Computed values

tetragonal NaAgGa2Se4 (I-4) | SOGGA (remark: doubtful: the cell and its end members may not have kept one structure) | ΔE_mix vs. I-42d AgGaSe2 and I-42d NaGaSe2 20.45 meV atom⁻¹